{"compound": "gaseous V(NtBu)H3", "system": "name: (tert-butylimido)trihydridovanadium", "method": "ωB97M-V//ωB97X-D3(BJ)", "V 3d share of the extra electron's orbital in the relaxed anion [%]": 90, "H 1s share of the extra electron's orbital in the relaxed anion [%]": 5, "root-mean-square radius of the extra electron's orbital in the relaxed anion [Å]": 1.1}